Simulation summary

DFT-PBEsol gives GdCo3Ni2 (Cmmm, #65) (remark: not the ground state; doubtful: the cell and its end members may not have kept one structure) a ΔE_mix vs. P6/mmm GdNi5 and P6/mmm GdCo5 of 27.63 meV atom⁻¹.